The initial uptake of MoF6 with no inhibitor on Si0.5Ge0.5(100), with OH on each dimer's Si and H on its Ge, on alternate sides of the row versus amorphous Si3N4 with 4.3 NH2 and 4.3 NH per nm² (precursor partial pressure 10 Pa) was studied in transition-state theory on optB88-vdW//r2SCAN+rVV10 (no better than guessing on published processes) (remark: r2SCAN+rVV10 missed its lab check on sticking probabilities; first steps on ideal surfaces, not a film's selectivity; one patch of a glass that a learned potential made; the slab has a lower form; this approach missed its lab check on selectivity), where its log10 uptake-rate selectivity of hydroxylated SiGe over Si3N4 at 250 °C equals 0.3 and its log10 uptake-rate selectivity of hydroxylated SiGe over Si3N4 at 400 °C equals 0.9.